DFT results

Q: What does r2SCAN+rVV10//rev-vdW-DF2 give for loss of one F atom from adsorbed TaF2 to the surface, forming TaF* and F*, on Al-terminated Al3Ta(110) (remark: this method puts whole depositions too far uphill)?
A: The reaction energy (each species adsorbed separately) is 0.25 eV.